DFT results

Q: What does r2SCAN+rVV10 give for Mg adatom at a close-packed Cu(100) step?
A: The distance to the closest Cu atom at the foot of the step is 2.61 angstrom, the Bader net atomic charge at the bottom of the step is 1.29 e and the magnitude of the Hirshfeld spin moment at the step's foot is 0.00 μ_B.